Calculated properties

formula  symmetry  theory  remark  E_mix (ref. BaGa3In and BaSi3In, both I4mm) [meV atom⁻¹]
Ba2Ga3Si3In2  C2  WC  doubtful: it includes the strain energy of another functional's geometry  22.18